Calculated properties

compound & symmetry & system & functional & remark & result \\
\hline
NiNa$_2$O$_2$ & No. 71 & neutral Na$_\text{Ni}$, 35-atom supercell, referenced to the pure elements & DFT (PBEsol) & - & formation energy 0.36 eV \\
TaCrN2 & P-6 & - & DFT (PBE) & - & computed band gap 0.00 eV \\
Mo$_2$WNb$_2$ & No. 12 & (100)-oriented surface, film thickness 13.0 Å & PET-MAD-S 1.6 (machine-learned potential) & - & surface energy 2.69 J/m2 \\
GeSb$_2$S$_4$ & No. 160 & neutral v$_\text{S}$ (site 2 of 4), 28-atom supercell, referenced to the pure elements & DFT-LDA & - & formation energy 1.43 eV \\
Mn3Sn & P63/mmc & (0001) surface, 8.5 Å film & DFT (PBEsol) & - & surface energy 1.93 J/m2 \\
SnF$_4$ & No. 139 & freestanding sheet, 1-layer-thick film & DFT-LDA & doubtful: it includes the strain energy of another functional's geometry & formation energy -2.52 eV/atom \\
Si5C3SnGe & Cm & - & DFT (PBE) & - & formation energy 0.24 eV/atom \\
In$_3$P$_2$As & No. 119 & neutral v$_\text{In}$ (next to 4 P), 30-atom supercell, referenced to the pure elements & DFT (PBE) & - & formation energy 4.13 eV \\
ordered CoGe$_{0.5}$Si$_{0.5}$ & No. 4 & (001)-oriented surface, film thickness 9.0 Å & DFT (r2SCAN) & - & mean distance to the nearest neighbour 2.274 Å; distance between the film's outermost nuclei 8.284 Å; shortest distance between two atoms 2.203 Å \\
WIrO4 & P-421m & - & DFT (PBEsol) & - & lattice constant a 4.576 Å; lattice constant c 6.305 Å; density 11.07 g/cm³; mean distance to the nearest neighbour 1.951 Å; shortest distance between two atoms 1.921 Å \\
ordered Zr$_{0.5}$Ti$_{0.5}$Te$_2$ & No. 10 & freestanding sheet, N = 3 layers & DFT-LDA & - & work function 5.16 eV \\
ε-InAu$_3$ & - & - & DFT (PBE) & - & density of states within about 0.2 eV of the Fermi level 0.304 states/eV per atom \\
NbTa$_2$C$_3$ & No. 164 & Ti$_\text{Nb}$, substituted fraction x = 1/4 & DFT (r2SCAN) & - & lattice constant a 3.153 Å; lattice constant c 7.718 Å; mean distance from the doped site to its 6 nearest neighbours 2.217 Å; change in volume per atom -0.756 % \\
ordered In$_{0.125}$Ga$_{0.125}$Al$_{0.75}$ & No. 71 & - & DFT-LDA & - & computed band gap 0.00 eV \\
LaB6 & Pm-3m & Hf substituting for La, 1 in 4 & AM05 & - & density of states within about 0.4 eV of the Fermi level 0.143 states/eV per atom \\
ordered PtS$_{1.5}$Te$_{0.5}$ & No. 156 & - & PBE+D3(BJ) & - & density of states within about 0.4 eV of the Fermi level 0.252 states/eV per atom \\
ZnScInO$_4$ & No. 160 & - & HSE06+D3(BJ) & - & computed widest gap near the Fermi level 3.494 eV; computed gap between filled and empty levels 3.494 eV \\
Sn$_3$Mg$_2$O$_8$ & No. 186 & neutral v$_\text{Mg}$ (4-fold site), 26-atom supercell & r2SCAN+D3(BJ) & - & computed widest gap near the Fermi level 1.931 eV; computed gap between filled and empty levels 0.705 eV \\
WTaSSe$_3$ & No. 156 & Sb$_\text{Ta}$, substituted fraction x = 1/4 & DFT-LDA & - & density of states within about 0.4 eV of the Fermi level 0.268 states/eV per atom \\
Al$_2$InN$_3$ & No. 156 & (11-20)-oriented surface, film thickness 4.9 Å & DFT-LDA & - & electron affinity 4.45 eV \\
GeSiP2 & - & Se substituting for P (site 5 of 6) in a sheet, 8.33% Se & DFT (PBE) & - & height between the outermost atoms 4.848 Å; mean distance from the doped site to its 3 nearest neighbours 2.478 Å; change in area per atom 1.417 % \\
MgCuSe2 & Pmn21 & (100) surface, 6.0 Å film & DFT-LDA & - & computed band gap 0.00 eV \\
ordered Cd$_{0.5}$Zn$_{0.5}$S & No. 156 & Mg$_\text{Zn}$, substituted fraction x = 1/9 & HSE06@PBE & - & computed widest gap near the Fermi level 2.522 eV; computed gap between filled and empty levels 2.522 eV \\
Sn$_3$Cu$_2$Au & No. 8 & Pb$_\text{Sn}$ (site 6 of 6), 5.56% Pb doping & DFT (PBE) & - & lattice constant a 12.87 Å; lattice constant b 4.302 Å; lattice constant c 9.103 Å; mean distance from the doped site to its 6 nearest neighbours 2.866 Å; change in volume per atom 0.485 % \\